DFT results

tetragonal VAl (P4/mmm, No. 123), lattice fixed to that of TiAl by PBE => mean density of states in a window of roughly ±0.2 eV centred on EF 0.862 states/eV per atom, mean carrier speed at the Fermi energy 3.178 10⁵ m/s, largest atomic spin magnetic moment 0.002 μB